Computed values

When KAu$_4$In$_6$ (P$\bar{6}$m2, hexagonal) (r2SCAN structure) is calculated with PBEsol, the (ρ₀λ)_a, constant mean free path is 21.3 ×10⁻¹⁶ Ω m², the ρλ along the c axis at constant λ is 13.2 ×10⁻¹⁶ Ω m² and the resistivity scaling figure of merit ρλ (constant-λ approximation, from orientation-averaged σ) is 17.7 ×10⁻¹⁶ Ω m².

When LiIrAl$_2$ (Fm$\bar{3}$m, cubic) (r2SCAN structure) is calculated with HSE06, the ρλ at constant λ is 8.44 ×10⁻¹⁶ Ω m².

When D023-ZrGa$_3$ (r2SCAN structure) is calculated with r²SCAN with spin–orbit coupling, the (ρ₀λ)_a, constant mean free path is 15.2 ×10⁻¹⁶ Ω m², the ρλ along the c axis at constant λ is 32.0 ×10⁻¹⁶ Ω m² and the resistivity scaling figure of merit ρλ (constant-λ approximation, from orientation-averaged σ) is 18.4 ×10⁻¹⁶ Ω m².

We ran PBEsol on Y$_2$Ir$_3$Si$_5$ (Ibam, orthorhombic) (r2SCAN structure, axes c < a < b) and found that its (ρ₀λ)_a, constant mean free path is 35.8 ×10⁻¹⁶ Ω m², its product of bulk resistivity and electron mean free path for current along b, with constant mean free path is 31.3 ×10⁻¹⁶ Ω m², its ρλ along the c axis at constant λ is 22.7 ×10⁻¹⁶ Ω m² and its resistivity scaling figure of merit ρλ (constant-λ approximation, from orientation-averaged σ) is 28.9 ×10⁻¹⁶ Ω m².

When Mg$_3$Au (P$\bar{3}$c1, trigonal) (r2SCAN structure) is calculated with HSE06, the (ρ₀λ)_a, constant mean free path is 14.4 ×10⁻¹⁶ Ω m², the ρλ along the c axis at constant λ is 20.4 ×10⁻¹⁶ Ω m² and the resistivity scaling figure of merit ρλ (constant-λ approximation, from orientation-averaged σ) is 16.0 ×10⁻¹⁶ Ω m².

When CsCl-type AgZn is calculated with r2SCAN (remark: not checked against measurements), the ρλ at constant λ is 8.14 ×10⁻¹⁶ Ω m².

When Hf$_2$CuSb$_3$ (P$\bar{4}$m2, tetragonal) (r2SCAN structure) is calculated with LAK, the (ρ₀λ)_a, constant mean free path is 14.2 ×10⁻¹⁶ Ω m², the ρλ along the c axis at constant λ is 36.7 ×10⁻¹⁶ Ω m² and the resistivity scaling figure of merit ρλ (constant-λ approximation, from orientation-averaged σ) is 17.9 ×10⁻¹⁶ Ω m².

When C49-titanium disilicide is calculated with TASK (remark: not checked against measurements), the (ρ₀λ)_a, constant mean free path is 19.0 ×10⁻¹⁶ Ω m², the product of bulk resistivity and electron mean free path for current along b, with constant mean free path is 45.0 ×10⁻¹⁶ Ω m², the ρλ along the c axis at constant λ is 17.7 ×10⁻¹⁶ Ω m² and the direction-averaged ρ₀λ product (constant mean free path approximation) is 22.9 ×10⁻¹⁶ Ω m².